Computed values

According to r2SCAN+rVV10, Pd₃S(001) (Cmcm) deposited on Nb₃Te(110) (Pm3̄n), coincidence cell 2 has a work of separation of 4.70 J/m², a shortest distance across of 2.40 Å and a contact potential of 1.44 eV.
At the r2SCAN+rVV10 level, Fm-3m Al(111) on P63/mmc Nb2AlC(0001) shows a work of separation of 4.04 J/m², a shortest distance across of 2.64 Å and a contact potential of -0.764 eV.
According to r2SCAN+rVV10, R3m GeTe(11-20) on F-43m SiC(110) has a work of separation of 2.03 J/m², a shortest distance across of 2.04 Å and an interface dipole of -0.662 eV.
According to r2SCAN+rVV10, R-3m Sb2Te3(0001) on P-3m1 SrZn2P2(0001), fit 2 has a work of separation of 0.396 J/m², a shortest distance across of 2.96 Å and an interface dipole of -0.440 eV.
At the r2SCAN+rVV10 level, Na(110) (Im3̄m) deposited on Bi₄Se₃(0001) (R3̄m) shows a work of separation of 0.951 J/m², a shortest distance across of 2.79 Å and a contact potential of -2.13 eV.
At the r2SCAN+rVV10 level, Fm-3m Ir2P(100) on R-3 CaSnF6(11-20) (remark: this method failed a lab check: work of separation) shows a work of separation of 0.602 J/m².
According to r2SCAN+rVV10, SnTe(100) (Fm3̄m) deposited on InP(110) (F4̄3m) has a work of separation of 0.504 J/m², a shortest distance across of 2.65 Å and an interface dipole of -0.176 eV.
According to r2SCAN+rVV10, F-43m YNiBi(110) on P42/nmc ZrO2(100) has a work of separation of 1.40 J/m², a shortest distance across of 1.94 Å and an interface dipole of 0.841 eV.
At the r2SCAN+rVV10 level, GeF₂(101) (P2₁2₁2₁) deposited on BaTiF₆(112̄0) (R3̄m) shows a work of separation of 0.272 J/m², a shortest distance across of 2.72 Å and an interface dipole of -0.299 eV.
At the r2SCAN+rVV10 level, CaZn₂P₂(0001) (P3̄m1) deposited on MgO(100) (Fm3̄m) shows a work of separation of 0.576 J/m², a shortest distance across of 2.13 Å and an interface dipole of 1.12 eV.
According to r2SCAN+rVV10, Te(101̄0) (P3₁21) deposited on BaS(100) (Fm3̄m) has a work of separation of 0.414 J/m², a shortest distance across of 2.89 Å and an interface dipole of 1.12 eV.
At the r2SCAN+rVV10 level, Cc Cu2SiSe3(010) on Pnnm CaBr2(010) shows a work of separation of 0.218 J/m², a shortest distance across of 2.33 Å and an interface dipole of -0.0569 eV.
At the r2SCAN+rVV10 level, Pd₂₀Te₇(101̄1) (R3̄) deposited on Au(111) (Fm3̄m) shows a work of separation of 2.24 J/m², a shortest distance across of 2.65 Å and a contact potential of -0.458 eV.
According to r2SCAN+rVV10, Xe(110) (Fm3̄m) deposited on Gd₂O₃(110) (Ia3̄) has a work of separation of 0.183 J/m², a shortest distance across of 3.36 Å and an interface dipole of -0.135 eV.
According to r2SCAN+rVV10, AlGaAs₂(100) (P4̄m2) [zincblende (110)] deposited on CuAlSe₂(101) (I4̄2d), coincidence cell 3 has a work of separation of 0.629 J/m², a shortest distance across of 2.43 Å and an interface dipole of -0.272 eV.
At the r2SCAN+rVV10 level, FeSe₂(010) (Pnnm) deposited on ScNiSb(110) (F4̄3m) shows a work of separation of 1.71 J/m², a shortest distance across of 2.36 Å and an interface dipole of 1.01 eV.
At the r2SCAN+rVV10 level, SnS₂(0001) (P3̄m1) deposited on NaI(100) (Fm3̄m) shows a work of separation of 0.191 J/m², a shortest distance across of 3.67 Å and an interface dipole of 0.0232 eV.
At the r2SCAN+rVV10 level, R-3m ScAlCO(01-12) on Fm-3m BaS(100) shows a work of separation of 0.539 J/m², a shortest distance across of 2.39 Å and an interface dipole of 1.01 eV.
According to r2SCAN+rVV10, P42/nmc HfO2(101) on P63/mmc MoTe2(0001) has a work of separation of 0.499 J/m², a shortest distance across of 3.29 Å and an interface dipole of 0.559 eV.
According to r2SCAN+rVV10, Li(110) (Im3̄m) deposited on Ca(111) (Fm3̄m), coincidence cell 3 has a work of separation of 1.07 J/m², a shortest distance across of 3.16 Å and a contact potential of 0.152 eV.
At the r2SCAN+rVV10 level, TiAl₃(112) (I4/mmm) deposited on Nb₂C(100) (Pnma) shows a work of separation of 3.77 J/m², a shortest distance across of 2.07 Å and a contact potential of 0.927 eV.
According to r2SCAN+rVV10, SrNbO₃(010) (Pnma) deposited on Th(100) (Fm3̄m) has a work of separation of 2.22 J/m², a shortest distance across of 2.45 Å and a contact potential of -1.59 eV.
According to r2SCAN+rVV10, P4/mmm TiAl(110) on Fm-3m TiN(100) has a work of separation of 2.02 J/m², a shortest distance across of 2.09 Å and a contact potential of 1.38 eV.
At the r2SCAN+rVV10 level, Pd₄Se(100) (P4̄2₁c) deposited on CaSnO₃(101̄4) (R3̄) (remark: this method failed a lab check: work of separation) shows a work of separation of 1.25 J/m².